DFT-PBE predicts that Te substituting for P (site 6 of 8) in GaAl2BP4 in Pm (1 in 16) has an a of 7.555 Å, a b-axis length of 3.767 Å, a lattice constant c of 10.55 Å, a mean nearest-neighbor distance d_NN of the dopant site of 2.311 Å and a change in average atomic volume of 2.183 %. DFT-PBEsol predicts that Al2 Ba1 In2 in No. 44 has an a of 4.727 Å, a b-axis length of 4.737 Å, a lattice constant c of 11.55 Å, a crystallographic density D_x of 5.406 g cm⁻³, a ⟨d_NN⟩ of 2.906 Å and a separation of the closest pair of atoms of 2.706 Å. DFT-PBE predicts that a mercury-on-aluminum substitution (HgAl) (site 2 of 3) in Al5 Ta1 in No. 182 (3.33% Hg-doped) has an a of 5.057 Å, a lattice constant c of 8.979 Å, an average distance from the dopant site to its 12 nearest neighbors of 2.929 Å and a change in average atomic volume of 1.489 %. DFT-PBE gives a phosphorus-on-boron substitution (PB) in alpha-WB in No. 141 (25% P-doped) an a of 3.105 Å, a lattice constant c of 19.68 Å, an average distance from the dopant site to its 2 nearest neighbors of 2.487 Å and a change in average atomic volume of 12.84 %. DFT-r2SCAN gives Zr₂CSn MAX phase an a of 3.378 Å and a lattice constant c of 14.64 Å. In the lab, it shows a = 3.36, c = 14.6 Å. DFT-r2SCAN gives GaScAl2O6 in Imm2 an a of 5.174 Å, a b-axis length of 7.415 Å and a lattice constant c of 4.861 Å. DFT-PBE gives substitutional iron (FeCo) in α-Co in No. 194 (6.25% Fe-doped, under -3% (0001) epitaxial strain) an a of 2.413 Å, a lattice constant c of 4.139 Å, an average distance from the dopant site to its 12 nearest neighbors of 2.469 Å and a change in average atomic volume of 0.798 %. DFT-r2SCAN gives an aluminum-on-silicon substitution (AlSi) in C2 Si1 Zr1 in No. 160 (site fraction 1/7) an a of 3.331 Å, a lattice constant c of 16.85 Å, an average distance from the dopant site to its 4 nearest neighbors of 2.115 Å and a change in average atomic volume of 1.021 %.